r2SCAN+rVV10 and r2SCAN run on ordered AgGa0.5Al0.5Se2 (I-4) finished: h⁺ polaron eff. mass = 0.62 m0